transition-state theory on optB88-vdW//r2SCAN+rVV10 (no better than guessing on published processes) predicts that the initial uptake of MoCl5 after the inhibitor methanesulfonic acid (100 Pa; a layer with a one-molecule gap in each cell wherever it stays) on pristine Mo(110) compared with an amorphous Si₃N₄ surface carrying 4.3 NH₂ and 4.3 NH groups per nm² (under 10 Pa of precursor) (remark: r2SCAN+rVV10 missed its lab check on sticking probabilities; first steps on ideal surfaces, not a film's selectivity; one patch of a glass that a learned potential made; the slab has a lower form; this approach missed its lab check on selectivity; uptake on Mo(110) is rough; uptake on Si3N4 is rough) has a log10 of the relative uptake rate on Mo(110) versus Si₃N₄ at 250 °C of 4.5 and a log10 of the relative uptake rate on Mo(110) versus Si₃N₄ at 400 °C of 4.0.